DFT results

We ran DFT (r2SCAN) on PtW (space group Pmma, orthorhombic) and found that its DOS(E_F)/(mean DOS on the fuller side) is 0.88 and its fuller-side mean DOS ⟨N(E)⟩ is 0.68 per eV per atom.

When Sb₃ZnZr₅ (space group P6₃/mcm, hexagonal) is calculated with DFT (r2SCAN), the DOS(E_F)/(mean DOS on the fuller side) is 0.60 and the fuller-side mean DOS ⟨N(E)⟩ is 0.70 per eV per atom.

We ran DFT (r2SCAN) on LuMgAl (space group Imma) and found that its DOS(E_F)/(mean DOS on the fuller side) is 1.09 and its fuller-side mean DOS ⟨N(E)⟩ is 0.58 per eV per atom.

We ran DFT (r2SCAN) on Heusler LuPd₂Sn and found that its DOS(E_F)/(mean DOS on the fuller side) is 0.74 and its fuller-side mean DOS ⟨N(E)⟩ is 0.54 per eV per atom.